[HISS] Pd4NiAlP (P4/mmm): N(E) within ~0.4 eV of EF = 0.133 states/eV per atom
[BEEF-vdW] monoclinic Ta₂Hf₃Se₁₀ (C2/m, #12), nanosheet, 1 layer: N(E) within ~0.2 eV of EF = 0.363 states/eV per atom
[r2SCAN+D3(BJ)] V6RuPd (Pm-3), neutral Pd vacancy, 32-atom cell: N(E) within ~0.4 eV of EF = 0.970 states/eV per atom
[hybrid DFT (HSE06)] InGa2B2P5 (R3m), (11-20) surface, 5.4 Å film (remark: doubtful: the cells may differ in a second way, such as a distortion that only some of them made, so their differences needn't come from the stated change): shortest nearest-neighbor distance = 1.861 Å
[HSE06+D3] triclinic InClBr₂ (P1, #1), nanosheet, 2 layers: calculated electronic band gap = 4.31 eV
[DFT (r2SCAN)] tetragonal SnZnTi₂ (I4/mmm, #139): formation enthalpy = -0.33 eV per atom
[hybrid DFT (HSE06)] monoclinic Sc₆As₅Se(010) surface (C2/m, #12), 17.2 Å film: N(E) within ~0.2 eV of EF = 0.209 states/eV per atom
[DFT (r2SCAN)] C15 Cr₂Ta, sodium atom occupying a chromium lattice site, 1 in 16: substitutional energy = 4.60 eV
[PET-OMAD-S (machine-learned potential)] orthorhombic Bi₃InAu₂Pd₁₀ (Pmmm, #47): K0 = 142 GPa
[hybrid DFT (HSE06)] BeZn3Se4 (P-43m), As substituting for Se, 1 in 16 (remark: doubtful: it includes the strain energy of another functional's geometry): substitutional energy = 2.64 eV
[DFT-PBEsol] AgTl2CrCl6 (C2/m), (010) surface, 6.9 Å film: highest spin moment of any atom = 2.696 μB
[DFT-PBEsol] rhombohedral AuLaS₂ (R-3m, #166), cadmium atom occupying a gold lattice site, 1 in 7: total magnetic moment per cell = 0.998 μB, highest spin moment of any atom = 0.183 μB